Calculated properties

PET-OMAD-S (machine-learned potential) predicts that trigonal Ti2TaAl3 in P-3m1 has a formation energy of -0.25 eV per atom.
PET-OMAD-S (machine-learned potential) gives hexagonal Ba2CuAu in P6_3/mmc a formation energy of -0.30 eV per atom.
vdW-DF-cx predicts that BiFeO3 in R-3c (remark: doubtful) has a formation energy of -1.45 eV per atom.
DFT (PBEsol) gives rhombohedral LaAgGa2 in R-3m a formation energy of -0.49 eV per atom.
rSCAN gives orthorhombic SiGeC2 in Ama2 (remark: doubtful: it includes the strain energy of another functional's geometry) a formation energy of 0.88 eV per atom.
r²SCAN+SOC gives La2YTi in Pmmm a formation energy of 0.23 eV per atom.
DFT-LDA predicts that orthorhombic KTiF5 in Immm has a formation energy of -3.59 eV per atom.
r2SCAN meta-GGA predicts that CdMg4STe4 in Imm2 has a formation energy of -1.03 eV per atom.
r2SCAN meta-GGA gives hexagonal MgAgBi in P6_3mc a formation energy of -0.08 eV per atom.
DFT-LDA gives orthorhombic CdZn2S2Te in Imm2 (remark: doubtful: it includes the strain energy of another functional's geometry) a formation energy of -0.61 eV per atom.
PET-OMat-S (machine-learned potential) predicts that AlGaP2Te6Se2 in P1 has a formation energy of -0.12 eV per atom.
HSE06 hybrid DFT gives tetragonal HfRhCuSi2 in I-4m2 a formation energy of -0.77 eV per atom.